Simulation summary

Calculations on Fr2RbCoF6 (Immm) with hybrid DFT (HSE06) yield a calculated VBM–CBM gap of 4.06 eV.
With r2SCAN+rVV10, we obtain for BiNb₃Te₃ (#176) a bulk modulus B of 68 GPa.
Calculations on Fe₃AlGe (#166) with DFT (r2SCAN) yield a formation enthalpy of -0.07 eV/atom.
With r2SCAN+U+rVV10 shifted to the HSE06 gap, we obtain for ZnMn3O7 (R-3) a lowest photon energy with direct absorption coefficient α_dir ≥ 1 μm⁻¹ of 3.54 eV, a calculated E_onset − Eg of 0.15 eV, a lowest photon energy with direct absorption coefficient α_dir ≥ 10 μm⁻¹ of 3.84 eV, a direct-transition absorption coefficient α(589 nm) of 0.00 per μm and a maximum theoretical PV efficiency for a 0.5-micrometer-thick absorber (direct absorption only) of 1.1 %.
Calculations on Mo₃Cr₃Si₂ (#155) with DFT (r2SCAN) yield a lightness in the CIE L*a*b* color space of 83, a redness (a*) of 0.00, a b* of 2 and a C* value in CIELAB color space of 2.
With r2SCAN+rVV10, we obtain for C₁₈H₁₁IN₂O (#2) a per-atom electron population of the occupied N(2p) states of 3.1, an occupied N 2p band center relative to the valence band maximum of -5.18 eV, a per-atom electron population of the occupied I(5p) states of 4.9 and an occupied I 5p band center relative to the valence band maximum of -2.43 eV.
Calculations on La₂MnNi₃As₄ (#115) with DFT (r2SCAN) yield a centroid of the occupied Ni 3d PDOS (EF = 0) of -2.09 eV, a per-atom electron population of the occupied As(4s) states of 1.6, a centroid of the occupied As 4s PDOS (EF = 0) of -11.76 eV, a per-atom electron population of the occupied As(4p) states of 3.7 and a centroid of the occupied As 4p PDOS (EF = 0) of -4.07 eV.
Calculations on MnOAt₂ (#12) with r2SCAN+U+rVV10 yield a magnetisation μ0M of 0.39 T and an electron spin polarisation at εF of 7 %.
With DFT (r2SCAN), we obtain for Sr₂YTaO₆ (#14) a per-atom electron population of the occupied Y(4d) states of 1.2, an occupied Y 4d band center relative to the valence band maximum of -2.15 eV, a per-atom electron population of the occupied Ta(5d) states of 2.3, an occupied Ta 5d band center relative to the valence band maximum of -3.06 eV, a per-atom electron population of the occupied O(2p) states of 5.1 and an occupied O 2p band center relative to the valence band maximum of -1.53 eV.
Calculations on L12 MnNi₃ (#221) with DFT (r2SCAN) yield a formation enthalpy of -0.20 eV/atom.
Calculations on Ti₂GaSi (#11) with DFT (r2SCAN) yield a lightness in the CIE L*a*b* color space of 76, a redness (a*) of 1, a b* of 3 and a C* value in CIELAB color space of 3.
With hybrid DFT (HSE06), we obtain for Ac4SeS5 (Immm) a calculated Eg^dir of 1.92 eV, a calculated band gap with SOC of 1.88 eV and a calculated min. direct gap (incl. SOC) of 1.90 eV.